Calculated properties

| Formula | Space group | Theory | Remark | Magnetic moment [μ_B/atom] |
|---|---|---|---|---|
| Nb8RuO9 | Pmmm | DFT (r2SCAN) | the magnetic order is undecided | 0.01 |
| Be4RuNi4Te | P4/nmm | DFT (r2SCAN) | the magnetic order is undecided | 0.01 |
| ThSrSb | P4/nmm | r2SCAN+rVV10 | - | 0.00 |
| RbSc4B6O2 | R-3m | r2SCAN+rVV10 | - | 0.00 |
| Ra2Nb4O7 | I4/mmm | DFT (r2SCAN) | - | 0.00 |
| VSeS | Imma | DFT-PBEsol | - | 0.06 |
| MgBi2O6 | Pnma | DFT (r2SCAN) | - | 0.00 |
| NiLu2Si6 | Cmmm | DFT (r2SCAN) | - | 0.00 |